{"compound": "Zr2CoGe2 (zirconium cobalt germanide)", "space_group": "C2/m, no. 12", "system": "Hf(Zr) center (15-fold site), x_Hf = 12.5%", "method": "HSE", "near-Fermi-level density of states (DOS, window half-width ≈ 0.4 eV) [states/eV per atom]": 0.447}
{"compound": "YScCr2O8", "space_group": "I-4m2", "method": "r²SCAN", "near-Fermi-level density of states (DOS, window half-width ≈ 0.4 eV) [states/eV per atom]": 0.335, "spin polarization near the Fermi level [%]": 99.73, "largest on-site spin moment [μ_B]": 0.935}
{"compound": "Hf3PdNiAuAl3", "space_group": "P3, no. 143", "system": "neutral Au(Al) center, 27-atom simulation cell", "method": "GGA-PBEsol", "near-Fermi-level density of states (DOS, window half-width ≈ 0.4 eV) [states/eV per atom]": 0.568}
{"compound": "BaPtBiO6", "space_group": "P312", "system": "neutral O vacancy, 27-atom cell", "method": "HSE03+SOC", "near-Fermi-level density of states (DOS, window half-width ≈ 0.4 eV) [states/eV per atom]": 0.272}
{"compound": "NaSrTa2O6", "space_group": "Cmmm", "method": "mBEEF", "near-Fermi-level density of states (DOS, window half-width ≈ 0.4 eV) [states/eV per atom]": 0.175}
{"compound": "MnFe3N4", "space_group": "I-42m", "method": "r²SCAN", "near-Fermi-level density of states (DOS, window half-width ≈ 0.4 eV) [states/eV per atom]": 0.713}
{"compound": "Y6AuSe5", "space_group": "C2/m", "system": "P substituting for Se (site 3 of 3), 20% P", "method": "r2SCAN+SOC", "near-Fermi-level density of states (DOS, window half-width ≈ 0.4 eV) [states/eV per atom]": 0.402}
{"compound": "Sc-Pd-Zn compound Sc3Pd2Zn3", "space_group": "P-62m, no. 189", "system": "neutral V(Sc) center, 24-atom simulation cell", "method": "BEEF-vdW", "near-Fermi-level density of states (DOS, window half-width ≈ 0.4 eV) [states/eV per atom]": 0.677}
{"compound": "Hf2Ta4C5", "space_group": "C2/m", "system": "Si substituting for C (next to 6 Hf), 1 in 15", "method": "GGA-PBEsol", "near-Fermi-level density of states (DOS, window half-width ≈ 0.4 eV) [states/eV per atom]": 0.352}
{"compound": "Au15AgIn4", "space_group": "P4/mmm", "method": "r²SCAN", "near-Fermi-level density of states (DOS, window half-width ≈ 0.4 eV) [states/eV per atom]": 0.312}
{"compound": "Ba3BiO (barium bismuth oxide)", "space_group": "R-3m, no. 166", "system": "Si(Bi) center, site fraction 1/7", "method": "HSE", "near-Fermi-level density of states (DOS, window half-width ≈ 0.4 eV) [states/eV per atom]": 0.441}
{"compound": "Pt-Pd-Ag compound PtPd2Ag3", "space_group": "P-3m1, no. 164", "system": "neutral V(Ag) center, 36-atom simulation cell", "method": "GGA-PBEsol", "near-Fermi-level density of states (DOS, window half-width ≈ 0.4 eV) [states/eV per atom]": 0.723}